First-principles data

Within LDA on r2SCAN+rVV10 geometries, an unsupported 6-cation-layer HfO2 (010) slab cleaved from the antipolar Pbca phase (indexed with a = 10.0 Å, b = 5.2 Å, c = 5.0 Å, coverage of 2 H2O per 50 Å² on each surface) (remark: the same calculation in r2SCAN+rVV10 missed its lab check) is found to have a surface energy (mean of both faces, relative to the crystal and free H2O at 0 K) of 0.36 J/m² and an energy change from the bare film (per H2O taken up, negative if favorable) of -2.621 eV.
a substrate-free Hf0.5Zr0.5O2 film 6 cation layers thick, cut parallel to the (100) plane of the monoclinic P21/c crystal (27 Å² in-plane cell with alternate Hf and Zr layers, 1 O replaced by 1 × 2 F at each of the two surfaces) was studied in LDA on r2SCAN+rVV10 geometries (remark: not checked against measurements), where its surface energy (mean of both faces, relative to the crystal and free HF and H2O at 0 K) equals 0.48 J/m², its energy relative to the bulk monoclinic (P21/c) phase and free HF and H2O at 0 K equals 136.1 meV per cation, its energy change from the bare film (per O replaced by 2 F, taking up HF and giving off H2O, negative if favorable) equals -2.467 eV and its magnitude of the difference between its faces' vacuum levels equals 0.11 eV.
an unsupported 6-cation-layer ZrO2 (010) slab cleaved from the antipolar Pbca phase (indexed with a = 10.1 Å, b = 5.3 Å, c = 5.1 Å, coverage of 2 H2O per 51 Å² on each surface) was studied in r2SCAN+rVV10 (remark: this method missed its lab check), where its surface energy (mean of both faces, relative to the crystal and free H2O at 0 K) equals 0.54 J/m² and its energy change from the bare film (per H2O taken up, negative if favorable) equals -2.286 eV.
a free-standing (100) film of 5 cation layers cut from rock salt (Fm-3m) GaN (bare) was studied in r2SCAN on r2SCAN+rVV10 geometries (remark: not checked against measurements), where its surface energy (mean of both faces) equals 1.09 J/m², its energy relative to the bulk wurtzite (P63mc) phase equals 1171.9 meV per cation, its energy of the crystal that it was cut from relative to the bulk wurtzite (P63mc) phase equals 929.5 meV per cation and its magnitude of the difference between its faces' vacuum levels equals 0.01 eV.